## c-BP
derived from VASP (r2SCAN), and from the RPA on the lowest face (on RPBE's orbitals, with r2SCAN's relaxation) results
Griffith toughness by the RPA: 1.34 MPa √m